Calculated properties

Q: What does r2SCAN give for U2RhGe2 [C2/m]?
A: The ρ_calc is 11.42 g/cc, the energy relative to competing phases is 14 meV atom⁻¹, the cohesive energy Ec is 5.41 eV/atom and the DOS at the Fermi level is 0.83 per eV per atom.

As measured, WO3 (P21/c) has a bulk modulus of 27 GPa.
Task: estimate the r²SCAN+rVV10 result for δ-tungsten trioxide.
Answer: K0 48 GPa